DFT results

unsupported (101) nanosheet comprising 6 cationic layers of t-HfO2 (P42/nmc), orientation given for a 3.6 × 3.6 × 5.2 Å bulk cell, uncapped, calcium doping in the second cation plane, 1 Ca in place of Hf with 1 oxygen vacancy per 45 Å² cell
functional: LDA on r2SCAN+rVV10 geometries
remark: not checked against measurements; the doped film is only metastable
solution energy (taking up rock-salt CaO and giving off monoclinic HfO2): -0.780 eV per Ca
change on doping in the vacuum-level step (face near the dopants minus far face): -0.81 eV